Simulation summary

RuCuLa₂O₆ (space group C2/m, #12) was studied in PBEsol+U, where its maximum polar-mode LO frequency ωLO equals 662 cm⁻¹. Within r²SCAN, Sr3MgGe2 (space group Ibam) (at 600 K) is found to have a cubic force at classical thermal amplitudes (% of harmonic) of 27, a percent of heat-carrying phonon scattering due to four-phonon processes of 15 and a Wigner coherence term as a percentage of total κL of 23. platinum diphosphide (space group Pnnm, #58) (evaluated at temperature T = 600 K) was studied in r²SCAN, where its cubic force at classical thermal amplitudes (% of harmonic) equals 15, its percent of heat-carrying phonon scattering due to four-phonon processes equals 6 and its Wigner coherence term as a percentage of total κL equals 0.00. Within r²SCAN, sodium sulfocyanate (space group Pnma, #62) is found to have a static dielectric constant κ of 5. Within r²SCAN, TaLaBa₂O₆ (space group R3̄, #148) is found to have a maximum polar-mode LO frequency ωLO of 657 cm⁻¹. Within HSE06+SOC, electron carriers in Mo₂WTe₂Se₄ (space group P3m1, #156) is found to have a thermopower at 600 K for a doping level of 1e+18 cm⁻³ of -405 μV K⁻¹, a thermopower at 600 K for a doping level of 1e+19 cm⁻³ of -222 μV K⁻¹, a thermopower at 600 K for a doping level of 1e+20 cm⁻³ of -113 μV K⁻¹ and a thermopower at 600 K for a doping level of 1e+21 cm⁻³ of -81 μV K⁻¹. Within r2SCAN+rVV10, GaMnCu₂Te₄ (space group I4̄2m, #121) is found to have a r.m.s. amplitude of thermal vibration of Cu along the c-axis at T = 298 K of 0.137 Å, a u_rms,⊥c(Cu, 298 K) of 0.132 Å, a r.m.s. amplitude of thermal vibration of Mn along the c-axis at T = 298 K of 0.130 Å, a u_rms,⊥c(Mn, 298 K) of 0.127 Å, a r.m.s. amplitude of thermal vibration of Ga along the c-axis at T = 298 K of 0.119 Å and a u_rms,⊥c(Ga, 298 K) of 0.124 Å. Within r2SCAN+rVV10, CaAgSb (space group P63mc) is found to have a r.m.s. amplitude of thermal vibration of Ca along the c-axis at T = 298 K of 0.098 Å, a u_rms,⊥c(Ca, 298 K) of 0.111 Å, a r.m.s. amplitude of thermal vibration of Ag along the c-axis at T = 298 K of 0.166 Å, a u_rms,⊥c(Ag, 298 K) of 0.107 Å, a r.m.s. amplitude of thermal vibration of Sb along the c-axis at T = 298 K of 0.098 Å and a u_rms,⊥c(Sb, 298 K) of 0.089 Å. Within r2SCAN+rVV10, CuAu-I ordered In₀.₅Ga₀.₅As is found to have a pressure derivative of the highest mode frequency of 4.3 cm-1/GPa, a Gruneisen parameter of the highest phonon mode of 1.17, a lowest mode gamma of vibrations at 50 cm-1 or higher of -1.6 and a modulus of volume elasticity of 66 GPa. AuCaO₂ (space group C2/m, #12) was studied in r²SCAN, where its static dielectric constant κ equals 16. P-type carriers in Bi₂Mg₂Ca (space group P3̄m1, #164) was studied in r2SCAN+SOC (remark: The undoped crystal's own electrons and holes change the coefficient by 10 μV/K or more up to 10¹⁸ per cm³ at 600 K and up to 10¹⁹ at 900 K, and the second set's often at heavier doping and lower temperature too. Those values hang on the gap, and on giving electrons and holes the same relaxation time. r2SCAN usually makes a gap too narrow. HSE06 gives these bands a gap of 0.51 eV), where its thermopower at 900 K for a doping level of 1e+18 cm⁻³ equals 12 μV K⁻¹, its thermopower at 900 K for a doping level of 1e+19 cm⁻³ equals 263 μV K⁻¹ and its thermopower at 900 K for a doping level of 1e+20 cm⁻³ equals 158 μV K⁻¹. NaTiO(AsO4) (space group P21/c) was studied in r²SCAN, where its mean force-constant self-term for Na equals 47 N/m, its mean force-constant self-term for Ti equals 371 N/m, its mean force-constant self-term for As equals 774 N/m and its mean force-constant self-term for O equals 260 N/m. titanyl fluoride (space group C222₁, #20) (evaluated at temperature T = 300 K) was studied in r2SCAN+rVV10, where its ω at 50% κph accumulation equals 70 cm⁻¹ and its ω at 90% κph accumulation equals 326 cm⁻¹. Electron carriers in ZnYCsSe₃ (space group Cmcm, #63) was studied in HSE06+SOC, where its thermopower at 600 K for a doping level of 1e+18 cm⁻³ equals -581 μV K⁻¹, its thermopower at 600 K for a doping level of 1e+19 cm⁻³ equals -384 μV K⁻¹, its thermopower at 600 K for a doping level of 1e+20 cm⁻³ equals -196 μV K⁻¹ and its thermopower at 600 K for a doping level of 1e+21 cm⁻³ equals -62 μV K⁻¹. P-type carriers in Cd₂MgSe₃ (space group Imm2, #44) was studied in r2SCAN+SOC, where its thermopower at 600 K for a doping level of 1e+18 cm⁻³ equals 646 μV K⁻¹, its thermopower at 600 K for a doping level of 1e+19 cm⁻³ equals 449 μV K⁻¹, its thermopower at 600 K for a doping level of 1e+20 cm⁻³ equals 259 μV K⁻¹ and its thermopower at 600 K for a doping level of 1e+21 cm⁻³ equals 108 μV K⁻¹. BaSrTi2O6 (space group I4mm) was studied in r²SCAN, where its Fröhlich binding energy for holes equals 246 meV and its electron Fröhlich polaron binding energy equals 173 meV. Within r2SCAN+SOC, AlAgTeS (space group I2₁2₁2₁, #24) is found to have an equilibrium electron-hole pair density of the undoped crystal at 900 K of 5.2e+15 per cm³. Electrons in CaCd2P2 (space group P-3m1) was studied in r2SCAN+SOC, where its thermopower at 600 K for a doping level of 1e+18 cm⁻³ equals -500 μV K⁻¹, its thermopower at 600 K for a doping level of 1e+19 cm⁻³ equals -319 μV K⁻¹, its thermopower at 600 K for a doping level of 1e+20 cm⁻³ equals -188 μV K⁻¹ and its thermopower at 600 K for a doping level of 1e+21 cm⁻³ equals -88 μV K⁻¹. monoclinic fergusonite-type holmium orthoniobate (evaluated at temperature T = 600 K) was studied in r²SCAN, where its ω at 50% κph accumulation equals 74 cm⁻¹ and its ω at 90% κph accumulation equals 388 cm⁻¹. Electron carriers in Sn₂IF₃ (space group Cmcm, #63) was studied in r2SCAN+SOC, where its max. power factor/τ (Seebeck magnitude ≥ 100 μV/K, T = 300 K) equals 17 ×10¹⁰ W/(m K² s). trimagnesium dinitride (space group P6₃/mmc, #194) was studied in r²SCAN, where its electron Fröhlich parameter αe equals 0.799, its polaron binding energy for electrons equals 54 meV, its electron effective mass including polaronic renormalisation equals 0.23 m0 and its average LO phonon energy equals 66 meV. Electron carriers in CoMoB (space group Pnma, #62) was studied in HSE06+SOC, where its peak relaxation-time-normalized power factor at 300 K equals 0.80 ×10¹⁰ W/(m K² s), its peak relaxation-time-normalized power factor at 600 K equals 0.63 ×10¹⁰ W/(m K² s) and its peak relaxation-time-normalized power factor at 900 K equals 0.19 ×10¹⁰ W/(m K² s). VAs₂O₇ (space group P2₁, #4) was studied in r2SCAN+U and HSE06, where its high-frequency dielectric constant ε∞ equals 3.59, its vibrational part of the static dielectric constant equals 9.13, its RI equals 1.89, its birefringence magnitude equals 0.138, its sub-bandgap reflectance equals 0.095 and its electronic polarisability equals 15.2 Å³ per formula unit. Within r2SCAN+rVV10 and r2SCAN, SbS₂ (space group C2/m, #12) is found to have a strongest infrared line wavenumber of 45 cm⁻¹, an integrated molar absorption coefficient of the strongest IR band of 941 km/mol, an IR intensity summed over all modes of 1718 km/mol and a maximum polar-mode LO frequency ωLO of 343 cm⁻¹.